gaseous Nb(NtBu)Me3 by PBE0-D3(BJ) -> d(Nb-N), centre to ligand 1.733 Å, d(Nb-C), centre to ligand 2.161 Å, intrinsic atomic orbital charge on the central Nb 1.33 e, QTAIM charge on the central Nb 2.19 e
gaseous Nb(NtBu)(OH)2⁻, singlet, anion of: (tert-butylimido)dihydroxoniobium by ωB97X-D3(BJ) -> d(Nb–N) 1.774 Å, center-to-ligand Nb-O separation 1.962 Å, θ_N-Nb-O 118 °, angle O-Nb-O 124 °
reactant complex of the gas-phase ligand exchange Nb(N(CH3)2)5 + AlH3 → NbH(N(CH3)2)4 + AlH2(N(CH3)2), spin-zero state by ωB97X-D3(BJ) -> r_Nb–N (bond cleaved in the reaction) 2.32 Å, Mayer bond order for the niobium–nitrogen bond that undergoes cleavage in the reaction 0.47, r_Al–H (bond cleaved in the reaction) 1.62 Å, Mayer bond order for the aluminum–hydrogen bond that undergoes cleavage in the reaction 0.90, Nb–H separation for the bond created by the reaction 3.91 Å, Nb-H Mayer bond order (bond formed by the reaction) 0.00
gaseous Nb(NtBu)H3⁺, doublet, rearranged, cation of: (tert-butylimido)trihydridoniobium by ωB97X-D3(BJ) -> d(Nb–N) 1.874 Å, distance between the closest pair of niobium and hydrogen atoms 1.743 Å
gaseous Nb(NtBu)Br3⁺, doublet, cation of: tribromo(tert-butylimido)niobium by ωB97X-D3(BJ) -> d(Nb–N) 1.821 Å, center-to-ligand d_min(Nb–Br) 2.355 Å, maximum Nb–Br distance (central atom to ligand) 2.370 Å, minimum bond angle θ(Br–Nb–Br) 110 °, widest Br–Nb–Br angle 116 °, smallest angle between Nb–Br and Nb–N bonds at the same Nb atom 105 °